Calculations on a rearranged form of amorphous InGaZnO4 with OH, after replacing 5.2 OH per nm² by Cl (1.16 nm² cell) with r2SCAN+rVV10 (remark: a rebuilt layer, which a real surface needn't reach; from a provisional projection; one patch of a glass that a learned potential made) yield a mean ICOHP for Cl-Ga pairs where the added Cl binds to 1 Ga of -7.46 eV and an avg. Cl-Ga bond order from ICOBI, added Cl on 1 Ga of 0.94.